Computed values

Compound  Case  Theory  Remark  Result
gaseous ReF3  name: rhenium trifluoride  ωB97M-V//ωB97X-D3(BJ)  -  Re 5d character of the excess-electron orbital in the relaxed anion 50 %; Re 6s character of the excess-electron orbital in the relaxed anion 47 %; √⟨r²⟩ of the excess-electron orbital at the anion's equilibrium structure 1.7 Å
gaseous ReO2Cl3  name: trichlorodioxorhenium  ωB97M-V//ωB97X-D3(BJ)  -  Re 5d character of the excess-electron orbital in the relaxed anion 54 %; O 2p character of the excess-electron orbital in the relaxed anion 23 %; Cl 3p character of the excess-electron orbital in the relaxed anion 21 %; √⟨r²⟩ of the excess-electron orbital at the anion's equilibrium structure 1.7 Å
gaseous ReOF2  name: difluorooxorhenium  ωB97M-V//ωB97X-D3(BJ)  a ground state's spin is unsure  Re 5d character of the excess-electron orbital in the relaxed anion 52 %; Re 6s character of the excess-electron orbital in the relaxed anion 24 %; F 2p character of the excess-electron orbital in the relaxed anion 13 %; O 2p character of the excess-electron orbital in the relaxed anion 8 %; √⟨r²⟩ of the excess-electron orbital at the anion's equilibrium structure 1.5 Å
gaseous ReO(OH)  name: hydroxooxorhenium  ωB97M-V//ωB97X-D3(BJ)  -  Re 5d character of the excess-electron orbital in the relaxed anion 99 %; √⟨r²⟩ of the excess-electron orbital at the anion's equilibrium structure 1.2 Å